Calculated properties

crystal  case  theory  remark  minimum energy thermochemically required for the reaction at 0 K [eV]
MoCl₅ + rearranged NiPr₂⁺ + 2e⁻ channel in the electron ionization of gas-phase MoCl₅(NiPr₂)  -  r2SCAN-D4//ωB97X-D3(BJ)  not checked against measurements  5.80
gas-phase ion-pair formation e⁻ + SiEt3Cl → SiEt2Cl⁻ + C2H5⁺ + e⁻  -  CCSD(T)//ωB97X-D3(BJ)  not checked against measurements  10.26
gas-phase dissociative ionization e⁻ + Ti(NMe2)3(OSiH3) → Ti(NMe2)2(OSiH3) + NMe2⁺ (rearranged) + 2 e⁻  -  ωB97M-V//ωB97X-D3(BJ)  not checked against measurements  8.95
gas-phase dissociative electron attachment e⁻ + Ge(hmds)2 → Ge(hmds) + hmds⁻  hmds: bis(trimethylsilyl)amido  PBE0-D3(BJ)//ωB97X-D3(BJ)  not checked against measurements  1.04
the gas-phase ion-pair formation e⁻ + Sc(NH2)(OEt)2 → Sc(NH2)(OEt)⁺ + OEt⁻ + e⁻  -  B2GP-PLYP-D3(BJ)//ωB97X-D3(BJ)  not checked against measurements  9.14
gas-phase electron-impact dissociative ionization of SnF(hmds) to SnF⁺ + hmds, with 2 electrons outgoing  hmds: bis(trimethylsilyl)amido  ωB97M-V//ωB97X-D3(BJ)  not checked against measurements  10.80
gas-phase dissociative ionization e⁻ + BMe2(CH2tBu) → BMe2 + CH2tBu⁺ (rearranged) + 2 e⁻  -  CCSD(T)//ωB97X-D3(BJ)  not checked against measurements  10.86
the gas-phase dissociative ionization e⁻ + SnH2(NMe2)2 → SnH(NMe2)2⁺ + H + 2 e⁻  -  CCSD(T)//ωB97X-D3(BJ)  not checked against measurements  9.24
the gas-phase dissociative ionization e⁻ + TiH(iPr)3 → TiH(iPr)2 + iPr⁺ + 2 e⁻  -  r2SCAN-D4//ωB97X-D3(BJ)  not checked against measurements  9.65
gas-phase dissociative ionization e⁻ + Mg(NH2)(NHtBu) → Mg(NHtBu) + NH2⁺ + 2 e⁻  -  B2GP-PLYP-D3(BJ)//ωB97X-D3(BJ)  not checked against measurements  14.64
gas-phase ion-pair formation e⁻ + MnCp(C2H4)(CO)2 → MnCp(CO)2⁻ + C2H4⁺ + e⁻  -  B2GP-PLYP-D3(BJ)//ωB97X-D3(BJ)  not checked against measurements; the double hybrid and the other functionals disagree; spin-contaminated  11.63
gas-phase dissociative ionization e⁻ + Ge(hmds)(OH) → Ge(OH)⁺ + hmds + 2 e⁻  hmds: bis(trimethylsilyl)amido  r2SCAN-D4//ωB97X-D3(BJ)  not checked against measurements  10.70